Calculated properties

[MACE-MPA-0 (machine-learned potential)] BaPbTi2O6 (Pmm2), -3% biaxial strain in the (100) plane: volume = 14 Å³ per atom
[hybrid DFT (HSE06)] InGaNSb (Cm): theoretical band gap = 0.0 eV